DFT results

Cl substituting for Al at the Σ9 (221)[1-10] symmetric tilt grain boundary in CsCl-type NiAl, most stable site, one solute atom per 0.74 nm² | DFT (r2SCAN) | shortest Cl-Ni distance from the solute: 2.18 Å | shortest Cl-Al distance from the solute: 2.58 Å | Bader charge of the Cl solute: -0.75 e | Voronoi volume of the Cl solute: 15.7 Å³